[HSE06 ΔSCF on r²SCAN geometries] IGZO in P2/m, #10, Se_O, Ga and Zn ordered in rows, charge +4, on the O site with 1 Ga at 1.94 Å and 3 In at 2.21 to 2.23 Å, atom: O with 1 Se at 1.78 Å, 1 Zn at 2.11 Å and 2 In at 2.32 to 2.40 Å, 1.8 Å from the defect (remark: such values missed their lab check): O 1s core-level shift relative to the same site in the perfect crystal = 2.93 eV, O 1s XPS chemical shift vs. the mean of all oxygen sites in the defect-free crystal = 2.70 eV